La4Cu2O [I4/mmm], S replacing O, 1/5 substitution; GGA-PBEsol; DOS near E_F (about ±0.4 eV): 0.859 states/eV per atom
(110) Sr3Cu2In4 surface [C2/m], thickness t = 8.6 Å; r2SCAN meta-GGA (remark: doubtful: the cells may differ in a second way, such as a distortion that only some of them made, so their differences needn't come from the stated change); WF: 3.15 eV
Y6MnAs2 [P-62m]; DFT-LDA; magnetic moment: 0.03 μB per atom
V2RhPd2 [I4/mmm], (101) surface, 8.0 Å film; r2SCAN+D3(BJ) (remark: doubtful); DOS near E_F (about ±0.2 eV): 0.802 states/eV per atom; spin polarization near E_F: 4.44 %; largest on-site spin moment: 2.048 μB
Zr4SnSe5Te5 [P3m1], Sb substituting for Te (site 5 of 5), 1 in 15; PET-OMAD-S (machine-learned potential) (remark: doubtful: it includes the strain energy of another functional's geometry); substitution energy E_sub: 1.44 eV
Pd5SnTe2 [I4/mmm], sheet, 2 layers thick; rVV10; WF: 4.51 eV
Ag5Al6 [C2/m], (100) surface, 9.3 Å film; MS0; WF: 4.14 eV
ZnCdHg4S2Se4 [Cm]; PET-MAD-S 1.6+D3(BJ) (machine-learned potential); G_H: 15.35 GPa; polycrystalline Young's modulus (Hill): 42.09 GPa; maximum phonon frequency at Γ (simulation cell): 298.1 cm^-1; alloy formation enthalpy from the Cmc21 parent compounds CdHg2SSe2 and ZnHg2SSe2: 1.873 meV atom⁻¹; Poisson's ratio (Voigt–Reuss–Hill average): 0.371; speed of sound (longitudinal, polycrystalline): 3.254 km/s
Sn2TiS4TeSe [Cm]; rVV10; incompressibility: 31 GPa
inverse Heusler Fe2CoAl, Ga replacing Al, 1/8 substitution; GGA-PBEsol (remark: doubtful: the average over energy may be far from the value at the Fermi level itself, and can even change the other way); spin polarization near E_F: -9.73 %
Ni3Si4 [R-3m], Al replacing Si (6-fold site), 1/16 substitution; r2SCAN meta-GGA; unit cell dimension a: 3.616 Å; lattice parameter c: 23.80 Å; mean distance between the dopant and its 6 nearest neighbours: 2.492 Å; relative change in volume per atom: 0.550 %
(100) CsRbBr2F2 surface [I4mm], thickness t = 4.2 Å; HSEsol+SOC (remark: doubtful: it includes the strain energy of another functional's geometry); surface energy per unit area: 0.18 J/m²
(100) Mg2HfO4 surface [C2/m], thickness t = 5.3 Å; HSE06 hybrid DFT; surface energy per unit area: 0.76 J/m²
(11-20) YAgOSe surface [R-3m], thickness t = 3.9 Å; HSE06 hybrid DFT; ⟨d_NN⟩: 2.324 Å; vertical distance between the film's topmost and bottommost nuclei: 2.817 Å; shortest interatomic distance: 2.104 Å
LiH2OCl [Pmma], P substituting for O, 1 in 8; BEEF-vdW; net spin magnetic moment per cell: 0.999 μB; largest on-site spin moment: 0.403 μB
(101) VMo2B2 surface [P4/mbm], thickness t = 9.6 Å; GGA-PBEsol; surface energy per unit area: 3.86 J/m²